gaseous SbCl2(OSiMe3)⁻ (doublet, anion of: dichloro(trimethylsiloxo)antimony) was studied in ωB97X-D3(BJ), where its antimony–chlorine distance (centre to ligand) equals 2.594 angstrom, its R_Sb–O equals 1.954 angstrom, its Cl-Sb-Cl bond angle equals 164 ° and its angle Cl-Sb-O equals 87 °.